Simulation summary

With r2SCAN0, we obtain for Hf2ZrTiO8 (I-42m, No. 121) ((001)-plane biaxial strain: +3%) a calculated Eg of 5.8 eV.
With PBE, we obtain for MgZnW2O8 (P2) a calculated Eg of 3.1 eV.